Computed values

Calculations on an O atom (bonded to 1 In, 1 Ga and 1 Zn; 3.24 Å from the defect) at an O vacancy (charge 0; the missing O was bonded to 2 In and 2 Zn; nearest metals In at 1.6 Å, In at 1.9 Å, Zn at 2.4 Å, Zn at 3.1 Å and Ga at 3.6 Å) in low-density amorphous structure of InGaZnO4 at 5.53 grams per cubic centimetre with DFT-r2SCAN (remark: not checked against measurements; a learned potential made the glass; with the core hole its sign may differ) yield an initial-state O 1s core-level binding energy shift relative to the O average in the defect-free film of 0.29 eV and an initial-state O 1s core-level binding energy shift relative to the same atom in the defect-free structure of 0.17 eV.